Calculated properties

In3AlN4 in Cm, (001) surface, ending in half a plane of In over In and N, from the bulk band edges / HSE06 / electron affinity χ: 3.74 eV